Simulation summary

Within DFT-LDA, trigonal MnFeTe<sub>2</sub> (P-3m1) is found to have a net magnetization of 1.20 μB/atom.
RbMnF5 (Pmc21) was studied in r2SCAN meta-GGA, where its net magnetization equals 0.43 μB/atom.